a film of cubic TaC (100) on fcc Au (100), lattice match 3 was studied in r²SCAN+rVV10, where its work of separation W_sep equals 1.92 J/m², its shortest distance across the interface equals 2.39 Å and its work function difference (TaC minus Au) equals -1.58 eV.

Fm-3m BaS(100) on Pm-3m BaZrO3(100) was studied in r²SCAN+rVV10 with HSE06 band edges, where its VBO (BaS relative to BaZrO3) equals 1.53 eV and its CBO (BaS relative to BaZrO3) equals -0.0885 eV.

a MgCl2/SbI3 van der Waals heterostructure was studied in HSE06 with r²SCAN's spin-orbit shift, where its computed energy gap of SbI3 equals 2.42 eV and its computed energy gap of MgCl2 equals 7.44 eV.

Within r²SCAN+rVV10, a film of tetragonal Mn2Au (001) on cubic GaN (100) is found to have a shortest distance across the interface of 1.94 Å and an interfacial dipole energy of -2.99 eV.